First-principles data

DFT (PBEsol) predicts that Au₃BaSi in #107 (remark: without LO-TO splitting) has a highest optical phonon frequency at Γ of 308 cm⁻¹.
DFT (PBEsol) predicts that Rb₄H₄TeS₃ in #1 (lattice parameters set to K₄H₄TeS₃ values) (remark: without LO-TO splitting) has a highest optical phonon frequency at Γ of 4019 cm⁻¹.
DFT (PBEsol) predicts that GaIn₃B₂As₆ in #156 (remark: without LO-TO splitting) has a highest optical phonon frequency at Γ of 634 cm⁻¹.
HSE06 hybrid DFT gives Cr₂LaSi₂C in #123 (ε_[001] = +1%, uniaxial) (remark: without LO-TO splitting) a highest optical phonon frequency at Γ of 506 cm⁻¹.
PET-OMat-S (machine-learned potential) predicts that NiIrLaCa in #38 (remark: without LO-TO splitting) has a highest optical phonon frequency at Γ of 192 cm⁻¹.
GFN1-xTB (tight binding) gives Ga5P4Sb in I-4m2 (on the lattice of Ga5As4Sb) (remark: without LO-TO splitting) a highest optical phonon frequency at Γ of 305 cm⁻¹.
SevenNet-0 (machine-learned potential) predicts that Ni₂Ti in #63 (ε_[010] = +2%, uniaxial) (remark: without LO-TO splitting) has a highest optical phonon frequency at Γ of 276 cm⁻¹.
PET-OMat-S (machine-learned potential) predicts that GaB₃N₃P in #160 (remark: without LO-TO splitting) has a highest optical phonon frequency at Γ of 1157 cm⁻¹.
r2SCAN meta-GGA predicts that Ba2SnGe in Amm2 (remark: without LO-TO splitting) has a highest optical phonon frequency at Γ of 162 cm⁻¹.
r2SCAN meta-GGA gives orthorhombic copper germanium selenide in #44 (under biaxial strain of +1% in the (001) plane) (remark: without LO-TO splitting) a highest optical phonon frequency at Γ of 265 cm⁻¹.
DFT (PBEsol) gives Cs3K2AuSb2 in R-3m (+2.4% biaxial strain in the (0001) plane) (remark: without LO-TO splitting) a highest optical phonon frequency at Γ of 166 cm⁻¹.
r2SCAN meta-GGA gives Sn₅GeSi₃C in #8 (under biaxial strain of -3% in the (001) plane) (remark: without LO-TO splitting) a highest optical phonon frequency at Γ of 562 cm⁻¹.